Computed values

PdPt5Sn2 intermetallic (I4/mmm, no. 139) was studied in revTPSS (remark: doubtful: it includes the strain energy of another functional's geometry), where its ΔE_mix vs. Pm-3m Pt3Sn and Pm-3m Pd3Sn equals -12.62 meV/atom.